First-principles data

Within r²SCAN, the (11-20) surface plane of Ga2SrYZn2 (P-3m1) (6.7 Å film) is found to have a ⟨dNN⟩ of 2.767 angstrom, a height difference between the highest and lowest nuclei in the film of 4.752 angstrom and a smallest interatomic separation of 2.541 angstrom.
The (010) surface of In6Ga2Bi (C2/m) (9.4 Å film) was studied in r²SCAN (remark: doubtful), where its D(E) averaged from about 0.2 eV below to about 0.2 eV above EF equals 0.422 states/eV per atom.
NaLi3PtO4 (Cm) was studied in OFR2 (remark: doubtful: a missing or small moment may come from starting with too little spin, or none), where its calculated bandgap equals 0.0 eV.
A (110) film of Ta4WRu (about 9 Å thick, with Fe for the outermost Ru) was studied in HSE, where its E_vac − EF equals 4.7 eV.
The (001) surface plane of Ag2AlCu3 (P2/m) (13.1 Å film) was studied in DFT-LDA, where its D(E) averaged from about 0.2 eV below to about 0.2 eV above EF equals 0.286 states/eV per atom.
Within HSE, a neutral Bi vacancy in Mg2AlBiO6 (R3) (40-atom cell) is found to have a calculated max. energy gap near EF of 1.410 eV, a calculated gap between the highest occupied and lowest unoccupied levels of 0.292 eV, a net spin magnetization integrated over the cell of 5 μB and a highest spin magnetic moment among all atomic sites of 0.675 μB.
A (11-20) slab of IrLaZn (about 11 Å thick, with Ru for the outermost Ir) was studied in r²SCAN, where its E_vac − EF equals 3.1 eV.
A two-dimensional crystal of ClI2InPb (Cmcm) (3 layers) was studied in r²SCAN+rVV10, where its ionization potential equals 5.6 eV.